Calculated properties

Task: estimate the DFT (PBEsol) result for hexagonal BCLi(11-20) in #194 (4.1 Å film).
Answer: surface formation energy 3.20 J/m2